Simulation summary

1. InCu2BSe4 (space group I-4), Si_B: r2SCAN with HSE06 band edges transition level above valence band (+1/0) 1.70 eV, transition level below conduction band (+1/0) 0.01 eV
2. GaInZn3O6 (space group R3m), Li_Zn, 3a position with (x, y, z) = (0, 0, 0.12): r2SCAN with HSE06 band edges transition level above valence band (0/-1) 0.65 eV, transition level below conduction band (0/-1) 2.15 eV
3. ruthenium diselenide (RuSe2) (space group Pa-3), Br_Se: r2SCAN with HSE06 band edges transition level above valence band (+1/0) 1.25 eV, transition level below conduction band (+1/0) 0.01 eV
4. m-lanthanum orthovanadate, Mo_V: HSE06 transition level above valence band (+1/0) 4.00 eV, transition level below conduction band (+1/0) 1.15 eV
5. 2H-CuInO2 (space group P63/mmc), In on Cu's site: DD-RSH-CAM (remark: further charges may be stable) transition level above valence band (+2/+1) 0.26 eV, transition level below conduction band (+2/+1) 2.25 eV, transition level above valence band (+1/0) 2.35 eV, transition level below conduction band (+1/0) 0.15 eV
6. m-hafnium(IV) oxide, Ta_Hf-S_O: r²SCAN (remark: the host may rearrange around S_O–Ta_Hf(+7); S_O–Ta_Hf(+7) may not be converged; S_O–Ta_Hf(+5) may not be converged; the host may rearrange around S_O–Ta_Hf(+5); a level of S_O–Ta_Hf may be missing) transition level above valence band (+7/+5) 0.02 eV
7. TiCa2O4 (space group Pnma), Ti_i: r2SCAN with HSE06 band edges (remark: further charges may be stable) transition level above valence band (+1/0) 5.04 eV, transition level below conduction band (+1/0) 0.79 eV
8. rutile GeO2 (space group P42/mnm), F on O's site next to a vacancy of Ge: PBE0 (remark: F_O–v_Ge(+1) can rearrange into a lower defect; the host may rearrange around F_O–v_Ge(+1); the host may rearrange around F_O–v_Ge(0); F_O–v_Ge can rearrange into a lower defect) transition level above valence band (+1/0) 1.60 eV